Calculated properties

When Si at the Σ7 symmetric tilt grain boundary of bcc W with boundary plane (321) and tilt axis [-111] (most stable interstitial site, solute coverage of 1 atom per 0.94 nm²) is calculated with DFT-r2SCAN (remark: this method missed its lab check), the solute segregation energy, referenced to a substitutional site in bulk W (negative values favour segregation) is -0.91 eV.